Simulation summary

LuMoN3 in C2/c by r²SCAN => cell volume per atom 15 Å3/atom
Fe$_4$Sb$_2$O$_9$ in P321 by r2SCAN+U => cell volume per atom 14 Å3/atom
sodium plumbite in Cmcm by HSEsol => cell volume per atom 16 Å3/atom
Nb$_8$Zn$_4$Ga$_{20}$H in Pmm2, no spin by r²SCAN => cell volume per atom 15 Å3/atom
Fe3Al3Si2 in P-1 by r²SCAN => cell volume per atom 12 Å3/atom
Mo$_3$Si$_4$ in I4/mmm by r²SCAN => cell volume per atom 14 Å3/atom
PbSnTa$_2$S$_4$ in R3m by r2SCAN+rVV10 => cell volume per atom 21 Å3/atom
ThMg$_2$Si$_2$ in P-3m1 by r²SCAN => cell volume per atom 24 Å3/atom